First-principles data

Crystal  System  Theory  Remark  q_Bader(attacked Mg) [e]  Bader effective charge of the departing O atom [e]
amorphous CaMgSi2O6  reaction Mg-O + NH3 → Mg-NH2 + H-O of one molecule with one Mg-O bond, at one 1.96 Å bond picked as typical, with the attacked Mg bonded to 4 O, and the leaving O to 1 Si, 1 Mg and 1 Ca at angles of 104° and 127° to the bond, before the molecule comes  r2SCAN+rVV10  a learned potential made the glass  1.68  -1.61